PBEsol on HSE06 geometries run on monoclinic hafnium oxide, titanium substituting for hafnium adjacent to tin substituting for hafnium, charge -1, spin 1/2, about C1 symmetry, nucleus: O with 1 Hf at 2.01 Å, 1 Ti at 2.04 Å and 1 Sn at 2.08 Å, 2.04 Å from the atom with the most spin finished: isotropic ¹⁷O hyperfine constant A_iso = 4.41 MHz, ¹⁷O dipolar hyperfine coupling T (A∥ = a_iso + 2T) = -1.22 MHz, eQV_zz/h at the ¹⁷O nucleus = 1.69 MHz, Voronoi spin population of the atom = 0.010 electrons
PBEsol on HSE06 geometries run on alpha-alumina (R-3c), osmium substituting for aluminum, charge +2, spin 3/2, about C3 symmetry, nucleus: O with 3 Al at 1.92 to 2.11 Å and 1 Os at 1.96 Å, 1.96 Å from the atom with the most spin, mean of 3 alike finished: isotropic ¹⁷O hyperfine constant A_iso = -1.21 MHz, ¹⁷O dipolar hyperfine coupling T (A∥ = a_iso + 2T) = 2.79 MHz, Voronoi spin population of the atom = 0.106 electrons